DFT results

RPBE on rescaled r²SCAN geometries run on Rh (elemental rhodium) in Fm3̄m, cleavage along a (111) plane decorated with F interstitials, 4.0 F per nm² or 1 per 4 primitive cells of the plane, neutral cell, cut between atomic planes 2.19 Å apart (remark: not checked against measurements; may be of another magnetic state) finished: W_sep(with F) − W_sep(pure) per F atom for rigid cleavage = -3.67 eV, ideal cleavage strength (rigid separation, estimated at the opening where the r2SCAN stress peaks) = 13.3 GPa, relative change in maximum cleavage stress with respect to the pristine crystal, estimated at the separation where the r²SCAN traction peaks = -55.3 %